We ran HSE06 (partly with r2SCAN force constants) + T-matrix and Boltzmann transport on Ta in an interstitial position in 3C-SiC ([defect] = 1×10²⁰ cm⁻³, q = +3, ignoring scattering from mobile carriers) (remark: the same calculation in r2SCAN missed its lab check on dopants that give free carriers; the defect's scattering is probably a little low; may not be converged in the phonon mesh; from a small supercell, whose images affect the defect strongly; rough, as a distortion around the defect is nearly unstable) and found that its lattice thermal conductivity at 300 K (free paths limited by boundaries to 20 nm) is 25.1 W/(m K), its lattice thermal conductivity at 300 K (free paths limited by boundaries to 100 nm) is 44.8 W/(m K) and its lattice thermal conductivity at 300 K (free paths limited by boundaries to 1000 nm) is 60.1 W/(m K).
We ran PBEsol (partly with r2SCAN force constants) + T-matrix and Boltzmann transport on Si in an interstitial position in cubic AlP (charge state +2, free-carrier scattering neglected) (remark: the same calculation in r2SCAN missed its lab check on dopants that give free carriers; the defect's scattering is probably a little low) and found that its lattice thermal conductivity at 300 K (1e17 defects/cm³) is 82.2 W/(m K), its lattice thermal conductivity at 300 K (1e18 defects/cm³) is 78.8 W/(m K), its lattice thermal conductivity at 300 K (1e19 defects/cm³) is 64.7 W/(m K), its lattice thermal conductivity at 300 K (1e20 defects/cm³) is 34.8 W/(m K) and its lattice thermal conductivity at 300 K (1e21 defects/cm³) is 13.3 W/(m K).
When P at the Ge position in rutile GeO2 (space group #136) (defects of charge +1, no scattering by free electrons or holes, mean over crystal directions) is calculated with PBEsol (partly with r2SCAN force constants) + T-matrix and Boltzmann transport (remark: the same calculation in r2SCAN missed its lab check on dopants that give free carriers; the defect's scattering is probably a little low), the lattice thermal conductivity at 300 K (1e17 defects/cm³) is 44.9 W/(m K), the lattice thermal conductivity at 300 K (1e18 defects/cm³) is 44.9 W/(m K), the lattice thermal conductivity at 300 K (1e19 defects/cm³) is 44.3 W/(m K), the lattice thermal conductivity at 300 K (1e20 defects/cm³) is 39.8 W/(m K) and the lattice thermal conductivity at 300 K (1e21 defects/cm³) is 24.6 W/(m K).
When Er at the Sn position in tetragonal rutile SnO2 ([defect] = 1×10²⁰ cm⁻³, q = -1, ignoring scattering from mobile carriers) is calculated with r2SCAN + T-matrix and Boltzmann transport (remark: this method missed its lab check on dopants that give free carriers; the defect's scattering is probably a little low), the lattice thermal conductivity at 300 K (perpendicular to c) is 31.0 W/(m K) and the lattice thermal conductivity at 300 K (along c) is 44.2 W/(m K).
We ran PBEsol (partly with r2SCAN force constants) + T-matrix and Boltzmann transport on S at the O position in sapphire (Al2O3) (uncharged defects, mean over crystal directions) (remark: the same calculation in r2SCAN missed its lab check) and found that its lattice thermal conductivity at 300 K (1e17 defects/cm³) is 36.5 W/(m K), its lattice thermal conductivity at 300 K (1e18 defects/cm³) is 36.4 W/(m K), its lattice thermal conductivity at 300 K (1e19 defects/cm³) is 35.7 W/(m K), its lattice thermal conductivity at 300 K (1e20 defects/cm³) is 31.2 W/(m K) and its lattice thermal conductivity at 300 K (1e21 defects/cm³) is 19.5 W/(m K).
When Ti on a lattice site in cubic C (space group #227) (charge state q = 0) is calculated with r2SCAN + T-matrix and Boltzmann transport (remark: this method missed its lab check), the lattice thermal conductivity at 300 K (1e17 defects/cm³) is 2320 W/(m K), the lattice thermal conductivity at 300 K (1e18 defects/cm³) is 2150 W/(m K), the lattice thermal conductivity at 300 K (1e19 defects/cm³) is 1420 W/(m K) and the lattice thermal conductivity at 300 K (1e20 defects/cm³) is 544 W/(m K).
We ran HSE06 (partly with r2SCAN force constants) + T-matrix and Boltzmann transport on Sb at the Al position in zinc-blende AlAs (charge state +2, free-carrier scattering neglected) (remark: the same calculation in r2SCAN missed its lab check on dopants that give free carriers; the defect's scattering is probably a little low; from a small supercell, whose images affect the defect strongly) and found that its lattice thermal conductivity at 300 K (1e17 defects/cm³) is 99.7 W/(m K), its lattice thermal conductivity at 300 K (1e18 defects/cm³) is 96.6 W/(m K), its lattice thermal conductivity at 300 K (1e19 defects/cm³) is 76.8 W/(m K), its lattice thermal conductivity at 300 K (1e20 defects/cm³) is 36.0 W/(m K) and its lattice thermal conductivity at 300 K (1e21 defects/cm³) is 12.7 W/(m K).
When Ca on In's site in zinc-blende InAs (space group F-43m) (charge -1, no free-carrier scattering, 1e20 defects/cm³) is calculated with PBEsol (partly with r2SCAN force constants) + T-matrix and Boltzmann transport (remark: the same calculation in r2SCAN missed its lab check on dopants that give free carriers; the host's gap nearly or wholly closes in this functional), the lattice thermal conductivity at 300 K (with only the defect's mass change) is 17.4 W/(m K).
We ran r2SCAN + T-matrix and Boltzmann transport on Sr on Al's site in wurtzite AlN (space group P63mc) (charge -1, no free-carrier scattering, 1e20 defects/cm³, averaged over directions) (remark: this method missed its lab check on dopants that give free carriers; the defect's scattering is probably a little low) and found that its lattice thermal conductivity at 300 K (free paths limited by boundaries to 20 nm) is 27.2 W/(m K), its lattice thermal conductivity at 300 K (free paths limited by boundaries to 100 nm) is 53.3 W/(m K) and its lattice thermal conductivity at 300 K (free paths limited by boundaries to 1000 nm) is 77.7 W/(m K).
We ran HSE06 (partly with r2SCAN force constants) + T-matrix and Boltzmann transport on V_N in β-Si3N4 (+1 charged defects on the threefold-axis N site (2c), 1×10^20 per cm³, phonon scattering by free carriers not included) (remark: the same calculation in r2SCAN missed its lab check on dopants that give free carriers; the defect's scattering is probably a little low; this method makes the pure crystal's conductivity far too high; a lower structure may have been missed; this charge state may not be the stable one) and found that its lattice thermal conductivity at 300 K (perpendicular to c) is 75.6 W/(m K) and its lattice thermal conductivity at 300 K (along c) is 162 W/(m K).
When Ni at the Mg position in rock-salt MgO (charge state +2, free-carrier scattering neglected) is calculated with r2SCAN + T-matrix and Boltzmann transport (remark: this method missed its lab check on dopants that give free carriers; the defect's scattering is probably a little low), the lattice thermal conductivity at 300 K (1e17 defects/cm³) is 53.8 W/(m K), the lattice thermal conductivity at 300 K (1e18 defects/cm³) is 53.6 W/(m K), the lattice thermal conductivity at 300 K (1e19 defects/cm³) is 52.3 W/(m K), the lattice thermal conductivity at 300 K (1e20 defects/cm³) is 44.0 W/(m K) and the lattice thermal conductivity at 300 K (1e21 defects/cm³) is 25.4 W/(m K).
When interstitial Li in monoclinic HfO2 (space group P21/c) (charge +1, no free-carrier scattering, 1e20 defects/cm³, averaged over directions) is calculated with r2SCAN + T-matrix and Boltzmann transport (remark: this method missed its lab check on dopants that give free carriers; the defect's scattering is probably a little low; the host's anharmonic force constants fit less well than usual), the lattice thermal conductivity at 300 K (with only the defect's force-constant change, as if it had no mass) is 12.1 W/(m K).